First-principles data

Formula; Space group; Case; Method; Remark; Dissociation barrier of adsorbed N2 (MLIP, on MLIP-relaxed structures) [eV]; Energy of the N2 dissociation transition state, optimised and evaluated with a machine-learned interatomic potential [eV]; MLIP energy of adjacent coadsorbed N2 fragments (MLIP-relaxed structures) [eV]
SrCa2LaIr; P4/mmm; (110) surface; PET-MAD, on structures that it relaxed and DFT didn't; on (110), next to Ca, La and Sr; 1.23; -1.08; -2.71